EtCpH adsorbed on Ru(0001), EtCpH: 1-ethylcyclopentadiene
functional: detailed balance with unit sticking on rev-vdW-DF2
remark: this method missed its lab check on binding energies
common logarithm of the desorption rate coefficient k_des in s⁻¹ at 200 °C: -7.5
common logarithm of the desorption rate coefficient k_des in s⁻¹ at 300 °C: -3.0
common logarithm of the desorption rate coefficient k_des in s⁻¹ at 400 °C: 0.2

adsorbed cyclo-CH₂CH₂CH₂CHCH on the (321) surface of molybdenum
functional: detailed balance with unit sticking on RPBE//rev-vdW-DF2
remark: the same calculation in rev-vdW-DF2 missed its lab check on binding energies
common logarithm of the desorption rate coefficient k_des in s⁻¹ at 200 °C: 8.7
common logarithm of the desorption rate coefficient k_des in s⁻¹ at 300 °C: 10.2
common logarithm of the desorption rate coefficient k_des in s⁻¹ at 400 °C: 11.2

adsorbed cyclo-CH₂CH₂CH₂CHCH on the (111) surface of iridium
functional: detailed balance with unit sticking on r²SCAN+rVV10//rev-vdW-DF2
remark: the same calculation in rev-vdW-DF2 missed its lab check on binding energies
common logarithm of the desorption rate coefficient k_des in s⁻¹ at 200 °C: -1.1
common logarithm of the desorption rate coefficient k_des in s⁻¹ at 300 °C: 2.2
common logarithm of the desorption rate coefficient k_des in s⁻¹ at 400 °C: 4.6

CH₂CO/Rh(111)
functional: detailed balance with unit sticking on RPBE//rev-vdW-DF2
remark: the same calculation in rev-vdW-DF2 missed its lab check on binding energies
common logarithm of the desorption rate coefficient k_des in s⁻¹ at 200 °C: 9.9
common logarithm of the desorption rate coefficient k_des in s⁻¹ at 300 °C: 11.2
common logarithm of the desorption rate coefficient k_des in s⁻¹ at 400 °C: 12.1

Mo(C6H6)2 adsorbed on Si-terminated tetragonal MoSi2(112)
functional: detailed balance with unit sticking on optB88-vdW//rev-vdW-DF2
remark: the same calculation in rev-vdW-DF2 missed its lab check on binding energies
common logarithm of the desorption rate coefficient k_des in s⁻¹ at 200 °C: 5.5
common logarithm of the desorption rate coefficient k_des in s⁻¹ at 300 °C: 7.4
common logarithm of the desorption rate coefficient k_des in s⁻¹ at 400 °C: 8.7

Ti(CH₃)Cl₃ on the Si/Ti-terminated C54 TiSi₂(131) surface (a < b < c setting)
functional: detailed balance with unit sticking on optB88-vdW//rev-vdW-DF2
remark: the same calculation in rev-vdW-DF2 missed its lab check on binding energies; some starts fell apart, so it may be short-lived
common logarithm of the desorption rate coefficient k_des in s⁻¹ at 200 °C: -13.9
common logarithm of the desorption rate coefficient k_des in s⁻¹ at 300 °C: -8.3
common logarithm of the desorption rate coefficient k_des in s⁻¹ at 400 °C: -4.3